According to transition-state theory on optB88-vdW//r2SCAN+rVV10 (no better than guessing on published processes), the initial uptake of MoCl5 after the inhibitor trimethoxy(propyl)silane (100 Pa; a layer with a one-molecule gap in each cell wherever it stays) on bare TiSi2(001) (C54 phase) vs OH-terminated amorphous SiO2 (4.1 groups/nm²) (precursor at 10 Pa) (remark: r2SCAN+rVV10 missed its lab check on sticking probabilities; first steps on ideal surfaces, not a film's selectivity; one patch of a glass that a learned potential made; the slab has a lower form; this approach missed its lab check on selectivity; uptake on SiO2 may be too low; uptake on TiSi2(001) is rough) has a log10 of the uptake rate on TiSi2(001) over that on SiO2 (250 °C) of 2.3, a log10 of the uptake rate on TiSi2(001) over that on SiO2 (400 °C) of 2.9 and a log10 of the uptake rate on TiSi2(001) over that on SiO2 (550 °C) of 1.0.